Computed values

formula; space group; case; theory; remark; specific surface energy [J/m²]; measured
W; -; (111) face, film thickness 21.1 Å; RPBE; doubtful: it includes the strain energy of another functional's geometry; 3.51; W (Im-3m): mean surface energy = 2.765 J/m²
t-HfO2; -; (100) face, film thickness 19.7 Å; DFT (PBEsol); doubtful: it includes the strain energy of another functional's geometry; 1.34; -
MoFeAl intermetallic; I4mm; (100) face, film thickness 5.7 Å; EAM (force field); -; 1.61; -
Ta2O5 (tantalum oxide); Cmmm; (010) face, film thickness 12.9 Å; DFT (r2SCAN); doubtful: it includes the strain energy of another functional's geometry; 0.75; -
D019 Fe3Ge; P63/mmc; (0001) surface, 6.2 Å film; PET-OMat-S (machine-learned potential); -; 1.60; -
ScGaO3 (scandium gallium oxide); C2/m; (100) face, film thickness 19.0 Å; DFT (PBE); -; 0.51; -
Mg2Cu3Si; P63/mmc; (10-10) surface, 12.9 Å film; DFT (r2SCAN); -; 1.36; -
Na3ClI2; P-3m1; (11-20) face, film thickness 6.6 Å; BLYP; doubtful: it includes the strain energy of another functional's geometry; 0.17; -